Cu2C3S3 (No. 2), point defect Pb_S (site 1 of 3), 1 of 12 replaced
functional: r2SCAN
ΔE_sub: 1.80 eV

TaN (P-62m), (10-10) surface, 16.5 Å film
functional: PBEsol
mean density of states in a window of roughly ±0.2 eV centred on EF: 0.238 states/eV per atom

BaAg2Zn2 (I4/mmm)
functional: r²SCAN+D3(BJ)
mean density of states in a window of roughly ±0.4 eV centred on EF: 0.466 states/eV per atom

MgTiNi2Sb2 (No. 122), point defect Cu_Ni, 1 of 8 replaced
functional: PET-OMat-S (machine-learned potential)
ΔE_sub: 0.99 eV

YbCuSb (11-20) surface (No. 186), film 6.7 angstroms in thickness
functional: r2SCAN
remark: 4f levels left out
electron affinity (EA): 3.75 eV

perovskite ZnGeO3 (No. 62), point defect Ru_Ge, 1 of 8 replaced
functional: GAM
net spin magnetic moment per cell: 1.999 Bohr magnetons
largest on-site spin moment: 1.468 Bohr magnetons

Ge3Si7C2 (No. 156), point defect V_Si[0] (site 7 of 7), 48-atom host supercell
functional: r2SCAN
mean outward relaxation of the nearest neighbours around the defect: 0.177 Å
largest displacement of a host atom: 0.469 Å

TlHBr2, film with its surfaces parallel to the (100) planes, thickness t ≈ 7 Å (ordered-cell indices)
functional: HSE06
electron affinity (EA): 2.97 eV

GaAlS2Se (010) surface (No. 8), film 9.3 angstroms in thickness
functional: r2SCAN
remark: doubtful: the cells may differ in a second way, such as a distortion that only some of them made, so their differences needn't come from the stated change
ionization energy: 6.38 eV

K3F2Br (100) surface (No. 71), film 8.5 angstroms in thickness
functional: HSE06
surface energy: 0.27 J/m^2

Y2Sb, film with its surfaces parallel to the (001) planes, thickness ~8 Å, Sc replacing the outermost Y atoms
functional: LDA+U
E_vac − EF: 3.37 eV

ScZr2Ni2 (100) surface (No. 127), film 14.5 angstroms in thickness
functional: MS0
remark: doubtful: it includes the strain energy of another functional's geometry
surface energy: 1.73 J/m^2

kesterite-type Cu2ZnGeTe4, point defect Mn_Zn, 1 of 4 replaced
functional: optB88-vdW
remark: doubtful: it includes the strain energy of another functional's geometry
ΔE_sub: 0.71 eV

HfRhCuZn (110) surface (No. 216), film 8.7 angstroms in thickness
functional: SOGGA
remark: doubtful: it includes the strain energy of another functional's geometry
surface energy: 1.87 J/m^2

CoNiCu6 (P3m1)
functional: r²SCAN+rVV10
mean density of states in a window of roughly ±0.2 eV centred on EF: 0.477 states/eV per atom
spin polarisation near the Fermi level: -29.73 %
largest on-site spin moment: 1.938 Bohr magnetons

Si2CN4 (No. 41), point defect Ge_C, 1 of 4 replaced
functional: HSE06
ΔE_sub: 3.20 eV